First-principles data

We ran HSE06+D3 on C<sub>7</sub>H<sub>5</sub>FO<sub>2</sub> in P2<sub>1</sub> and found that its average first-shell bond length around the F site is 1.365 Å.

We ran rVV10 on C<sub>6</sub>H<sub>6</sub>FNO in P2<sub>1</sub> and found that its average first-shell bond length around the F site is 1.379 Å.

When C10H2F2O2S2 in C2/c is calculated with r²SCAN+D3(BJ), the average first-shell bond length around the F site is 1.325 Å.

When C<sub>6</sub>H<sub>4</sub>FNO in P2<sub>1</sub> is calculated with r²SCAN+D3(BJ), the average first-shell bond length around the F site is 1.338 Å.